Computed values

| Crystal | System | Functional | Remark | Result |
|---|---|---|---|---|
| aqueous cleavage of the Si-N bond of Si(OSiH3)2(NH2)-NHSiH3 (a cluster model of silicon oxynitride) by HO2⁻ (keeping its O-O bond) | 3 additional explicit H₂O, etchant at 1 mol L⁻¹, associative reaction path | r2SCAN-D4/SMD//B3LYP-D4 | this method missed its lab check; the change with temperature is unreliable; probably overstates the barrier, as another protonated group would leave first; ωB97M-V's Si-N barriers are far below those from measured etch rates | log10 of the Eyring rate per bond in s⁻¹ (80 °C, 1 mol/L of etchant) 6.2 |
| Sn–N bond cleavage in SnF3-NHSn(OH)3 (a cluster model of an oxidized tin nitride surface) by H3PO4 in aqueous solution | 3 additional explicit waters, etchant concentration 1 mol/L, via initial coordination of the entering group to the metal | r2SCAN-D4/SMD//B3LYP-D4 | this method missed its lab check; the change with temperature is unreliable; the metal has fewer neighbors than in many solids, so may react far more easily than its film; the metal may hold too few waters; ωB97M-V's barriers on metals are below measured ones; forms with a further bridge, which can be much lower, were left out | log10 of the Eyring rate per bond in s⁻¹ (80 °C, 1 mol/L of etchant) -0.9; log10 of the Eyring rate per bond in s⁻¹ (160 °C, 1 mol/L of etchant) 1.5 |
| the aqueous cleavage of the Si-N bond of Si(CH2SiH3)(OH)2-NHSiH3 (a cluster model of SiCN) by H2PO4⁻ | 3 further explicit waters, etchant at 1 mol/L, associative path | r2SCAN-D4/SMD//B3LYP-D4 | this method missed its lab check; the change with temperature is unreliable; ωB97M-V's Si-N barriers are far below those from measured etch rates | log10 of the Eyring rate per bond in s⁻¹ (80 °C, 1 mol/L of etchant) 3.2; log10 of the Eyring rate per bond in s⁻¹ (160 °C, 1 mol/L of etchant) 3.0 |
| wet-etch step in which HF in water breaks the Si-C bond of the SiC or SiCO model cluster Si(OH)3-CH2Si(OH)3 | 3 additional explicit H₂O, etchant at 1 mol L⁻¹, associative reaction path | r2SCAN-D4/SMD//B3LYP-D4 | this method missed its lab check; the change with temperature is unreliable | log10 of the Eyring rate per bond in s⁻¹ (80 °C, 1 mol/L of etchant) -8.7 |